Computed values

γ-Sr₂GeSe₄ | r2SCAN+rVV10 | magnetization M 0.0 μB per atom
tin sulfide Sn₅S₆ in C2/m, No. 12 | r2SCAN+rVV10 | magnetization M 0.0 μB per atom
scandium zirconium oxide Sc₃ZrO in P4/mmm, No. 123 | r2SCAN | energy width of the hyperbolic regime 0.00 eV | metric chroma (C*) 5 | lightness L* 74 | red–green coordinate a* 5 | colour coordinate b* 1 | lowest principal plasma energy 2.25 eV
Cu₂ZnSiTe₂Se₂ in C2, No. 5 | r2SCAN | r2SCAN phonon thermal conductivity in the a direction at 300 K from Boltzmann transport theory 5.55 W/m·K | b-axis κl at T = 300 K obtained by solving the BTE with the r²SCAN functional 5.98 W/m·K | phonon thermal conductivity along the c axis at 300 K from r2SCAN Boltzmann transport calculations 6.04 W/m·K | phonon MFP at 50% of cumulative κL at 300 K from the Boltzmann transport equation with r2SCAN 126.6 nm | κL (avg., isotopically pure, 300 K, r2SCAN-BTE) 5.83 W/m·K | 4-phonon to total scattering rate ratio for heat-carrying modes (phonon BTE, r2SCAN, 300 K) 12.6 %